{"compound": "intermetallic LaSc4", "space_group": "I4/mmm", "system": "+2.4% uniaxial strain parallel to [001]", "method": "SevenNet-l3i5 (machine-learned potential)", "remark": "without LO-TO splitting", "highest zone-center phonon [cm-1]": 169}
{"compound": "Au4SbPBi2", "space_group": "I-4", "method": "HSE06", "volume [Å³/atom]": 25}
{"compound": "GeAs2Te4", "space_group": "R-3m", "method": "r2SCAN+rVV10", "volume [Å³/atom]": 28}
{"compound": "ordered Rb0.4Li0.6I", "space_group": "C2/m", "method": "LDA", "electron effective mass [m_e]": 0.29}